Calculated properties

Si(100)-(2×1), with one OH and one H on each dimer, and every OH on the same side of the row, band of the skeletal bend at N bonded to two C and Hf (mixed with the skeletal bend at Hf bonded to three N and O; 2 modes per cell) at the reacting site after the step O-H* + Hf(NEtMe)4 → O-Hf(NEtMe)3* + HNEtMe, 1.2 nm² cell by r2SCAN+rVV10 (remark: the product may have lower forms) -> harmonic wavenumber (intensity-weighted mean) 436 cm-1, harmonic wavenumber with D in place of H 395 cm-1
α-cristobalite SiO2(101) with 4.9 single silanols per nm², band of the Si-O stretch of OH bonded to Si (the lower in wavenumber of 2 such; one mode per cell) at the reacting site after the step O-SiH3* + H2O → O-SiH2(OH)* + H2 (earlier: SiH3(NiPr2) binds at O-H and loses NiPr2 as HNiPr2), 1.6 nm² cell by DFT (PBEsol) (remark: such values missed their lab check in r2SCAN+rVV10; the product may have lower forms) -> harmonic wavenumber 842 cm-1